PET-OMat-S (machine-learned potential) gives FeCoPtNi (space group Pm) a lowest optical phonon at the zone centre (negative if imaginary) of 57.54 cm⁻¹.
PBEsol predicts that rubidium thorium fluoride (Rb2ThF6) (space group P-62m) (lattice fixed to that of K2ThF6) has a lowest optical phonon at the zone centre (negative if imaginary) of 63.79 cm⁻¹, a mean electronic relative permittivity of 2.526, a long-wavelength refractive index (mean over directions) of 1.589 and a birefringence (extraordinary less ordinary index) of 0.034.